DFT results

RPBE ΔSCF on r²SCAN+rVV10 geometries predicts that an F atom (bonded to Hf, and to Ru of the surface; one of 3 alike) of intact adsorbed HfF4 on adsorbate-free Ru (0001) facet (at a coverage of 0.99/nm²) (remark: not checked against measurements) has a core-level F 1s binding-energy shift (relative to F bonded to Hf in gaseous HfF4, after adding the adsorbate-free surface's work function) of -3.57 eV.
r²SCAN ΔSCF on r²SCAN+rVV10 geometries gives an F atom (bonded to 2 Al of the surface) of reacted XeF2 (split into Xe (with no bond to the surface) and 2 × F (on Al)) on amorphous Al2O3 with 7.2 F per nm² (coverage 0.90 per nm²) (remark: not checked against measurements; one small patch, and a learned potential made the glass; the surface is metastable, as it has a lower form; other products may be lower) a core-level F 1s binding-energy shift (relative to F bonded to Xe in gaseous XeF2) of 3.58 eV, an initial-state part of the F 1s shift (relative to F bonded to Xe in gaseous XeF2) of 3.44 eV and a final-state (screening) part of the F 1s shift (relative to F bonded to Xe in gaseous XeF2) of 0.14 eV.
HSE06 ΔSCF on r²SCAN geometries predicts that the complex formed by substitutional fluorine on the oxygen site and substitutional arsenic on the silicon site in quartz (SiO2) [P3_221] (charge -2, atom: F with 1 Si at 1.74 Å, part of the defect) (remark: such values missed their lab check, which had only other elements) has a core-level F 1s binding-energy shift (relative to F on O's site at charge +1) of -7.76 eV.
PBEsol ΔSCF on r²SCAN+rVV10 geometries gives an F atom (in F5W; bonded to W, and to Hf of the surface; F-W 2.12 Å, F-surface Hf 2.10 Å) of reacted WF6 (split into F5OW (with O from the slab, on Hf) and F (on Hf)) on bare (001) surface of monoclinic HfO2 (at a coverage of 0.95/nm²) (remark: not checked against measurements; the surface is metastable, as it has a lower form; other products may be lower) a core-level F 1s binding-energy shift (relative to F bonded to W in gaseous WF6) of -1.80 eV.
r²SCAN ΔSCF on r²SCAN+rVV10 geometries predicts that an F atom (bonded to Si of the surface; one of 2 alike) of reacted F2 (split into 2 × F (on Si)) on Si(100)-(2×1), with one NH2 and one H on each dimer, and every NH2 on the same side of the row (coverage 0.85 per nm²) (remark: not checked against measurements; other products may be lower) has a core-level F 1s binding-energy shift (relative to F bonded to F in gaseous F2) of -6.83 eV, an initial-state part of the F 1s shift (relative to F bonded to F in gaseous F2) of -3.79 eV and a final-state (screening) part of the F 1s shift (relative to F bonded to F in gaseous F2) of -3.04 eV.